Calculated properties

amorphous In-Zn-O with In:Zn = 1:1, O atom (bonded to 1 In and 3 Zn; 2.53 Å from the defect) at an O vacancy holding two H (charge 0; as two H on metals; the missing O was bonded to 4 In; nearest metals In at 2.1 Å, In at 2.2 Å, In at 2.2 Å, In at 2.3 Å and Zn at 3.5 Å) by LAK on r2SCAN geometries (remark: such values missed their lab check; a learned potential made the glass; the sign means little, as η is near 1) => ¹⁷O quadrupole coupling C_Q (eQV_zz/h) 2.69 MHz
reduced-density amorphous InGaZnO4 (ρ = 5.53 g cm⁻³), O atom (bonded to 2 In and 1 Zn; 3.77 Å from the defect) at an O vacancy (charge +2; the missing O was bonded to 3 In and 1 Ga; nearest metals Ga at 2.1 Å, In at 2.4 Å, In at 2.4 Å, In at 2.6 Å and In at 3.1 Å) by LAK on r2SCAN geometries (remark: such values missed their lab check; a learned potential made the glass) => ¹⁷O quadrupole coupling C_Q (eQV_zz/h) 4.14 MHz